Simulation summary

According to PBEsol, Ag<sub>2</sub>Zn (I4/mmm, #139) has a density of electronic states g(E) within roughly 0.2 eV on either side of the Fermi level of 0.290 states/eV per atom and a mean magnitude of the group velocity on the Fermi surface of 11.41 10⁵ m/s.
According to PBE+D3(BJ), WMo3S8 (Pmm2) has a volume per atom of 17.3 Å³ per atom.
At the PET-OMat-S (machine-learned potential) level, FeCoNi (Imm2, #44) ([010] axis strained by +1%, remaining dimensions unchanged) shows a strain energy E<sub>s</sub> of 0.854 meV/atom and a longitudinal stress in uniaxial tension (+) or compression (−) of 2.408 GPa.
According to PBE+D3(BJ), W<sub>4</sub>S<sub>5</sub>Se<sub>3</sub> (Pm, #6) (+3% (001) biaxial strain) has a hole effective mass (harmonic mean over directions) of 0.613 m0, a strain energy E<sub>s</sub> of 25.82 meV/atom and a mean in-plane stress (negative in compression) of 7.332 GPa.
At the PBE level, Zn5Se2Te3 (Cm) shows a volume per atom of 27.0 Å³ per atom.
At the r²SCAN level, Hf<sub>2</sub>ZrNbO<sub>8</sub> (Pmm2, #25) (uniaxial strain ε = -1% along [100]) (remark: doubtful) shows a density of electronic states g(E) within roughly 0.4 eV on either side of the Fermi level of 0.257 states/eV per atom.
According to PBE+D3(BJ), HfSn3S2Se6 (P3m1) (+1.6% biaxial strain in the (0001) plane) has a calculated direct gap E<sub>g</sub>,dir of 0.944 eV.
According to PBEsol, HfZrCN (R3m, #160) (+1.5% (0001) biaxial strain) has a density of electronic states g(E) within roughly 0.2 eV on either side of the Fermi level of 0.242 states/eV per atom, a mean magnitude of the group velocity on the Fermi surface of 8.437 10⁵ m/s, a strain energy E<sub>s</sub> of 8.834 meV/atom and a mean in-plane stress (negative in compression) of 7.789 GPa.
According to CHGNet 0.3.0 (machine-learned potential), FeCoB<sub>2</sub> (Pmn2<sub>1</sub>, #31) (uniaxial strain ε = -3% along [010]) has a volume per atom of 7.8 Å³ per atom.
According to PBEsol, Sb4P3I3 (Pm) has a calculated energy band gap of 0.00 eV.
According to PBE+D3(BJ), W2S3Te (Imm2) has a volume per atom of 19.3 Å³ per atom.
According to LDA, Nb<sub>3</sub>MoS<sub>8</sub> (Cm, #8) (+1.2% (100) biaxial strain) has a density of electronic states g(E) within roughly 0.4 eV on either side of the Fermi level of 0.526 states/eV per atom.
At the PBE+D3(BJ) level, GaAs (+1.5% (001) biaxial strain) shows a wavenumber of the lowest-lying optical phonon at the Brillouin zone centre (negative if imaginary) of 268.1 cm^-1.
At the PBEsol+D3 level, Sn2S2SeTe (P3m1) (P3m1 order with 40% unlike pairs) shows a density of electronic states g(E) within roughly 0.4 eV on either side of the Fermi level of 0.250 states/eV per atom.
At the PET-OMat-S (machine-learned potential) level, Ge6SeTe5 (Cm) shows a wavenumber of the lowest-lying optical phonon at the Brillouin zone centre (negative if imaginary) of 34.02 cm^-1.
At the LDA level, TiSiC<sub>2</sub> (R3m, #160) ([0001] axis strained by +3.6%, remaining dimensions unchanged) shows a strain energy E<sub>s</sub> of 17.20 meV/atom and a longitudinal stress in uniaxial tension (+) or compression (−) of 13.19 GPa.